formula; symmetry; case; functional; remark; result
aqueous conversion of [Ga(HCO3)(OH)(H2O)4]⁺ (octahedral, singlet, ligand bound by 1 O, protonated at O) to [Ga(HCO3)(OH)(H2O)3]⁺ (octahedral, singlet, ligand bound by 2 O, protonated at O); -; "balanced by liquid water; ligand, in any protonation state: carbonate"; LC-ωPBE-D3(BJ)/SMD//B3LYP-D4 with no outer waters; not checked against measurements; change in standard Gibbs free energy at 25 °C 5.1 kJ mol⁻¹
the reaction MoHCp(CO)3(g) + 5/2 N2H4(g) → Mo(s) + 5 HCN(g) + 3 CO(g) + 11/2 H2(g); -; -; ωB97M(2) with measured sublimation enthalpies; the same calculation in ωB97M-V missed its lab check; heat of reaction at 298 K (ΔH) 4.89 eV
a free-standing (110) film of 8 cation layers cut from monoclinic (P21/c) Hf0.5Zr0.5O2; -; Hf and Zr in alternate planes, at +1.5% biaxial strain, bare; r2SCAN+rVV10; not checked against measurements; "average bond length of 2-fold coordinated O at the surface with the higher vacuum level 1.98 Å; average Bader charge of O bonded to 2 cations at the surface with the higher vacuum level -1.25 e; average bond length of 3-fold coordinated O at the surface with the higher vacuum level 2.12 Å; average Bader charge of O bonded to 3 cations at the surface with the higher vacuum level -1.31 e"
Ta(C2H4)Br4 adsorbed on Al-terminated Al3Ta(110); -; -; r2SCAN+rVV10//rev-vdW-DF2; the same calculation in rev-vdW-DF2 missed its lab check; formation energy taking Ta(s), HBr(g), CH4(g) and H2(g) as the reference states -3.62 eV
the gas-phase reaction PdCp(allyl) + H2O → Pd(allyl)(OH) + CpH; -; -; transition-state theory on ωB97M-V//PBE0-D3(BJ); "not checked against measurements; the saddle lies below the separated products; the barrier from the reactants' complex may be much higher"; "log10 of the effective first-order rate constant in s⁻¹ for 100 Pa of coreactant at 200 °C -6.5; log10 of the effective first-order rate constant in s⁻¹ for 100 Pa of coreactant at 300 °C -4.5; log10 of the effective first-order rate constant in s⁻¹ for 100 Pa of coreactant at 400 °C -3.5"
α-cristobalite SiO2(101) with a single-silanol density of 4.9 nm⁻²; -; "band of the O-C stretch of CH3 bonded to O (mixed with the skeletal bend at Hf bonded to five O; the 3rd highest in wavenumber of 3 such; one mode per cell) at the reacting site after the step O-H* + Hf(OMe)4 → O-Hf(OMe)3* + MeOH, cell area 1.6 nm²"; PBEsol; the product may have lower forms; average length of the stretching bonds 1.422 Å
Ir; Fm-3m; Se on Ir's site at the top of the slip by 1/6[11-2] on (111); RPBE on r2SCAN geometries; not checked against measurements; ΔE_seg (site adjacent to the fault plane, nearest position, negative = segregation favored) -0.483 eV
the reaction Co(CH3C(O)CHC(CH2)O)(acac)* → Co(acac)* + CH3C(O)CHC(CH2)O* on Si-terminated CoSi2(111); -; acac: acetylacetonate; harmonic transition-state theory on RPBE//rev-vdW-DF2; "the barrier may be too low, as DFT didn't follow the whole path; the barrier may be far too high, as the path may not begin at the reactant's lowest pose"; "log10(k_f/s⁻¹) at 200 °C 13.0; log10(k_f/s⁻¹) at 300 °C 13.1; log10(k_f/s⁻¹) at 400 °C 13.1; log₁₀(k_−1/s⁻¹), reverse step, per site with θ = 1 for each reacting adsorbate, T = 300 °C 5.5"